DFT results

O3 Rb1 U1 (Pm-3m, No. 221) by r²SCAN+U -> total magnetic moment per atom 0.00 Bohr magnetons per atom
Li1 Sb1 Sn3 Te5 (R3m, No. 160) by r²SCAN+rVV10 -> total magnetic moment per atom 0.00 Bohr magnetons per atom